Simulation summary

crystal, space group, system, method, result
NbCo, Pnma, "(010) surface, 5.9 Å film", DFT (r2SCAN), mean NN distance 2.467 Å; height difference between the highest and lowest nuclei in the film 3.813 Å; minimum nearest-neighbour distance 2.457 Å
Hf3RuPd2, P4/mmm, "(110) surface, 9.0 Å film", DFT (r2SCAN), mean NN distance 2.720 Å; height difference between the highest and lowest nuclei in the film 7.026 Å; minimum nearest-neighbour distance 2.617 Å
tetragonal Hf2 Ru1, P4/mmm, "(110) face, 4.5 Å slab", DFT (r2SCAN), mean NN distance 2.646 Å; height difference between the highest and lowest nuclei in the film 2.254 Å; minimum nearest-neighbour distance 2.561 Å
tetragonal Ba1 La1 Ni1 O6 Ru1, I-4, "(100) face, 8.3 Å slab", hybrid DFT (HSE06), mean NN distance 2.017 Å; height difference between the highest and lowest nuclei in the film 7.614 Å; minimum nearest-neighbour distance 1.831 Å
Fe1 In1 Zr2, -, "slab cut parallel to the (110) plane, approximately 9 Å thick, indexed in the ordered unit cell, with Al on the outermost In sites", DFT (PBEsol), mean NN distance 2.662 Å; vertical height h between the lowest and highest atoms 6.593 Å; substituent–host NN distance in the slab 3.005 Å
orthorhombic Ba1 In2 Ir1, Cmcm, "(110) face, 4.1 Å slab", DFT (r2SCAN), mean NN distance 2.774 Å; height difference between the highest and lowest nuclei in the film 2.964 Å; minimum nearest-neighbour distance 2.638 Å
monoclinic Ag1 I1 Te1, C2/m, "(110) face, 11.7 Å slab", DFT (r2SCAN), mean NN distance 2.746 Å; height difference between the highest and lowest nuclei in the film 11.84 Å; minimum nearest-neighbour distance 2.700 Å
trigonal C3 Si1 Ti1 W1, P3m1, "(11-20) face, 7.9 Å slab", DFT (r2SCAN), mean NN distance 1.912 Å; height difference between the highest and lowest nuclei in the film 6.596 Å; minimum nearest-neighbour distance 1.774 Å
monoclinic Cd4 Hg1 S3 Te2, Cm, "(010) face, 4.3 Å slab", hybrid DFT (HSE06), mean NN distance 2.528 Å; height difference between the highest and lowest nuclei in the film 3.236 Å; minimum nearest-neighbour distance 2.459 Å
tetragonal Ga2 Ir1 Ru1 Sr1, I-4m2, "(100) face, 6.4 Å slab", DFT (r2SCAN), mean NN distance 2.583 Å; height difference between the highest and lowest nuclei in the film 4.691 Å; minimum nearest-neighbour distance 2.390 Å
Mg3ZrAu2, Pmc21, "(110) surface, 12.1 Å film", DFT (PBEsol), mean NN distance 2.751 Å; height difference between the highest and lowest nuclei in the film 11.38 Å; minimum nearest-neighbour distance 2.576 Å
Al1 O3 Si1, -, "slab cut parallel to the (10-10) plane, approximately 8 Å thick, indexed in the ordered unit cell, with Se on the outermost O sites", DFT (PBEsol), mean NN distance 1.837 Å; vertical height h between the lowest and highest atoms 8.365 Å; substituent–host NN distance in the slab 2.287 Å
hexagonal Hg2 U1, P6/mmm, "(11-20) face, 7.6 Å slab", DFT (PBEsol), mean NN distance 2.950 Å; height difference between the highest and lowest nuclei in the film 5.340 Å; minimum nearest-neighbour distance 2.950 Å
rhombohedral Hf2 Mg1 Pt4 Zn1, R-3m, "(10-10) face, 6.5 Å slab", DFT (r2SCAN), mean NN distance 2.638 Å; height difference between the highest and lowest nuclei in the film 5.646 Å; minimum nearest-neighbour distance 2.570 Å
orthorhombic Pd1 Pt1 Si2, Pmc21, "(010) face, 18.0 Å slab", DFT (r2SCAN), mean NN distance 2.407 Å; height difference between the highest and lowest nuclei in the film 16.87 Å; minimum nearest-neighbour distance 2.370 Å
monoclinic Cu5 Rh2, C2/c, "(110) face, 8.3 Å slab", DFT (r2SCAN), mean NN distance 2.491 Å; height difference between the highest and lowest nuclei in the film 7.520 Å; minimum nearest-neighbour distance 2.401 Å
tetragonal Ag1 Al3 Y4, P4/mmm, "(110) face, 7.5 Å slab", DFT (r2SCAN), mean NN distance 3.082 Å; height difference between the highest and lowest nuclei in the film 5.292 Å; minimum nearest-neighbour distance 2.958 Å
B2 ScIr, Pm-3m, "(110) surface, 6.8 Å film", DFT (r2SCAN), mean NN distance 2.734 Å; height difference between the highest and lowest nuclei in the film 4.646 Å; minimum nearest-neighbour distance 2.682 Å
2H-SnS2, P-3m1, "sheet, 3 layers", r2SCAN+D3(BJ), mean NN distance 2.569 Å; vertical height h between the lowest and highest atoms 14.87 Å; mean layer spacing 5.971 Å
Hg5Se2Te3, I-4m2, "(100) surface, 9.0 Å film", DFT (r2SCAN), mean NN distance 2.686 Å; height difference between the highest and lowest nuclei in the film 7.723 Å; minimum nearest-neighbour distance 2.602 Å
trigonal C6 Fe1 N6 Pb2, P-3, "two-dimensional crystal, layer count 2", r2SCAN+rVV10, mean NN distance 1.373 Å; vertical height h between the lowest and highest atoms 11.62 Å; mean layer spacing 5.512 Å
La5RuTe4, -, "(001) film, about 10 Å thick (on the ordered crystal's own axes), with Ir for the outermost Ru", DFT (PBEsol), mean NN distance 2.962 Å; vertical height h between the lowest and highest atoms 6.615 Å; substituent–host NN distance in the slab 2.793 Å
tetragonal F1 O3 Sc1 Sr2, P4/nmm, "(100) face, 10.1 Å slab", hybrid DFT (HSE06), mean NN distance 2.173 Å; height difference between the highest and lowest nuclei in the film 8.266 Å; minimum nearest-neighbour distance 1.939 Å
Mg1 Sc3 Zn1, -, "slab cut parallel to the (010) plane, thickness ≈ 10 Å, indexed as {001} in the underlying tetragonal cell, Lu substituted for the outermost Sc", DFT (PBEsol), mean NN distance 2.961 Å; vertical height h between the lowest and highest atoms 7.390 Å; substituent–host NN distance in the slab 3.037 Å